Simulation summary

compound & space group & case & theory & ⁶⁷Zn electric quadrupole coupling e²qQ/h [MHz] & Voronoi atomic spin population ρ [electrons] \\
\hline
wurtzite ZnO & P63mc & vacancy of Zn next to interstitial H, charge +1, spin 1, about Cs symmetry, nucleus: Zn with 4 O at 1.94 to 2.01 Å, 2.01 Å from the atom with the most spin, mean of 2 alike, the lower in isotropic coupling's size of 2 such & DD-PBE0 on HSE06 geometries & 17.3 & 0.006 \\